Simulation summary

| Formula | Symmetry | Theory | Bulk modulus [GPa] |
|---|---|---|---|
| ScZr3O | Pm-3m | GGA-PBEsol | 126 |
| AgRuGa | Pmmm | HSE | 122 |
| ordered In0.5Ga0.5F3 | R-3 | GGA-PBEsol | 26 |
| ZrRu2Ge | Fm-3m | PET-OMAD-S (machine-learned potential) | 214 |
| AgIn2AsSe2 | I-4m2 | PET-OMAD-S (machine-learned potential) | 52 |
| BaLaRu2Ge2 | P4mm | PET-OMAD-S (machine-learned potential) | 68 |
| CsNaPbF6 | P312 | SevenNet-l3i5 (machine-learned potential) | 16 |
| NbPdSi | Pnma | PET-OMAD-S (machine-learned potential) | 192 |
| Ta3NbW2 | P4/mmm | SevenNet-0 (machine-learned potential) | 239 |
| ScBi3Se6 | R3m | PET-OMat-S+D3(BJ) (machine-learned potential) | 35 |
| Al3InO4Cl4 | Fmm2 | rVV10 | 48 |
| MgHg3SeTe3 | R3m | PET-OMat-S (machine-learned potential) | 35 |